{"compound": "AuKPSe₃", "space_group": "C2/m", "system": "ε_[100] = +2.4%, uniaxial", "method": "r²SCAN", "volume [Å³/atom]": 28.1}
{"compound": "Al8P5As3", "space_group": "Pm", "method": "SOGGA11", "hole mass (harmonic mean over directions) [m_e]": 0.307, "energy relative to the Amm2 order with 38% unlike pairs [meV/atom]": -0.554}
{"compound": "MoNb₂TaS₈", "space_group": "P-6m2", "system": "ε_[1-100] = +1.5%, uniaxial", "method": "r²SCAN+D3(BJ)", "volume [Å³/atom]": 19.2}
{"compound": "CI4", "space_group": "I-42m", "system": "+1.6% uniaxial strain along [110]", "method": "r²SCAN+D4", "calculated smallest direct gap [eV]": 1.334}
{"compound": "TiPdNi4", "space_group": "F-43m", "system": "+1.2% uniaxial strain along [001]", "method": "r²SCAN", "calculated band gap [eV]": 0.00}
{"compound": "VSnO2", "space_group": "R-3m", "method": "MACE-MPA-0 (machine-learned potential)", "remark": "doubtful: the cell is unstable against strain in DFT", "shear modulus (Hill average) [GPa]": 50.43, "Young's modulus (Hill average) [GPa]": 132.8, "elastic constant C11 [GPa]": 200.4, "elastic constant C12 [GPa]": 105.4, "elastic constant C13 [GPa]": 52.75, "elastic constant C33 [GPa]": 263.5}
{"compound": "C₁₃H₁₂Cl₂N₂OZn", "space_group": "P-1", "method": "r²SCAN+D3(BJ)", "remark": "doubtful: the cell isn't fully relaxed", "hole mass (harmonic mean over directions) [m_e]": 5.992}
{"compound": "Hf₃Si₂GeN₈", "space_group": "Cm", "system": "at p = 10 GPa", "method": "PET-OMAD-S (machine-learned potential)", "volume [Å³/atom]": 10.3}
{"compound": "AlBNP", "space_group": "C2/m", "system": "at p = 15 GPa", "method": "LDA", "hole mass (harmonic mean over directions) [m_e]": 0.445}
{"compound": "2H-TaTe₂", "space_group": "P6₃/mmc", "method": "r²SCAN+D3(BJ)", "lattice constant a [Å]": 3.679, "lattice constant c [Å]": 14.03, "density [g/cm³]": 8.811, "mean distance to the nearest neighbour [Å]": 2.792, "measured": "TaTe2 (monoclinic, C2/m): density 9.4 g/cm³ (298 K)"}
{"compound": "PbCdF₆", "space_group": "R-3", "system": "at p = 6 GPa", "method": "N12-SX", "calculated smallest direct gap [eV]": 4.336}
{"compound": "TaAu₂Se", "space_group": "R-3m", "method": "PBEsol", "density of states within about 0.2 eV of the Fermi level [states/eV per atom]": 0.609, "mean Fermi velocity [10⁵ m/s]": 3.967, "shear modulus (Hill average) [GPa]": 25.69, "Young's modulus (Hill average) [GPa]": 71.83, "elastic constant C11 [GPa]": 153.6, "elastic constant C12 [GPa]": 81.08}
{"compound": "Ga₂Au₄FeMn", "space_group": "P4/mmm", "method": "LDA", "density of states within about 0.2 eV of the Fermi level [states/eV per atom]": 0.719, "spin polarisation near the Fermi level [%]": -58.59, "elastic constant C11 [GPa]": 214.6, "elastic constant C12 [GPa]": 100.8, "elastic constant C13 [GPa]": 156.6, "elastic constant C33 [GPa]": 159.5}
{"compound": "Ba2Cu2PSbF2", "space_group": "P4mm", "system": "on the lattice of Ba2Cu2AsSbF2", "method": "PBEsol+U", "calculated band gap [eV]": 0.00}
{"compound": "Al₂Ga₄N₃AsP₂", "space_group": "R3", "method": "r²SCAN", "density of states within about 0.4 eV of the Fermi level [states/eV per atom]": 0.067}
{"compound": "Rb2ScSbSe4", "space_group": "P2/m", "method": "LDA", "volume [Å³/atom]": 27.3}